Computed values

At the HSEsol level, Nb3Hf5CN7 (space group Pm) shows a DOS within ~0.4 eV of EF of 0.318 states/eV per atom.
According to PET-OMAD-S (machine-learned potential), a Pb atom occupying an Al lattice site (site 2 of 3) in Al3In3P5Sb (space group P3m1) (on 1 of 12 sublattice sites) has a ΔE_sub of 1.71 eV.
According to DFT-HSE06, the (100) surface of Sr2CuCrO3S (space group P4/nmm) (9.7 Å film) has a calculated band gap of 2.05 eV.
At the r2SCAN+D3(BJ)-ATM level, a Ti atom occupying a Zr lattice site (next to 1 S and 5 Se) in ordered Hf0.5Zr0.5S0.75Se1.25 (space group Pm) (on 1 of 4 sublattice sites) shows a ΔE_sub of 0.95 eV.
According to mBEEF, a neutral vacancy on the Mn sublattice (site 2 of 2) in MnLiPO5 (space group P-1) (32-atom supercell, referenced to the pure elements) (remark: doubtful: it includes the strain energy of another functional's geometry) has a formation energy of 10.66 eV.
According to DFT-r2SCAN, a Ba atom occupying a La lattice site in lanthanum rhodium silicide LaRhSi2 (space group C2/c) (on 1 of 8 sublattice sites) has an a-axis lattice constant of 4.380 Å, a unit cell dimension b of 17.02 Å, a lattice parameter c of 4.203 Å, an avg. dopant–NN distance (15 neighbors) of 3.347 Å and a ΔV_atom/V_atom of 1.215 %.
According to PBEsol+DMFT, Zn substituting for Fe in FeCo2Pt (space group P4/mmm) (25% Zn) has a largest paramagnetic-state d-shell local moment at long times of 2.441 Bohr magnetons and a highest instantaneous on-site magnetic moment of the d electrons of 2.727 Bohr magnetons.
At the DFT-PBEsol level, Fe3Ir (space group R-3m) shows a bulk modulus B0 of 225 GPa.
According to MACE-MPA-0 (machine-learned potential), Se substituting for S in Ag3AsS4 (space group I-42m) (1 in 32) has a ΔE_sub of 0.03 eV.
At the HSE12 level, an Ir atom occupying a Bi lattice site in rhombohedral AlBiO3 (25% Ir-doped) shows a calculated largest gap near EF of 3.912 eV and a calculated gap between the highest occupied and lowest unoccupied levels of 3.912 eV.
According to mBEEF, ordered Ta0.5Nb0.5WCo4 (space group P3m1) has a DOS within ~0.4 eV of EF of 1.353 states/eV per atom.
According to HISS, the intermetallic NiCu3(100) surface (space group I4/mmm) (5.3 Å slab) (remark: doubtful: it includes the strain energy of another functional's geometry) has a surface energy γ of 1.66 J/m2.
At the DFT (LDA) level, a Ge atom occupying an As lattice site (site 2 of 3) in In6PAs5 (space group R3) (on 1 of 20 sublattice sites) shows a calculated gap between the highest occupied and lowest unoccupied levels of 0.000 eV.
At the DFT (LDA) level, the lead tin telluride PbSn3Te4 (space group Cmmm) shows a calculated gap between the highest occupied and lowest unoccupied levels of 0.000 eV.
According to DFT (LDA), a Pt atom occupying an Al lattice site in AlTi2C MAX phase (space group P63/mmc) (on 1 of 8 sublattice sites) (remark: doubtful: it includes the strain energy of another functional's geometry) has a ΔE_sub of -0.09 eV.
At the PET-OMat-S (machine-learned potential) level, an Al atom occupying a Zn lattice site (site 2 of 3) in ordered Mg0.375Cd0.25Zn0.375Se (space group Pm) (on 1 of 6 sublattice sites) shows a ΔE_sub of 0.33 eV.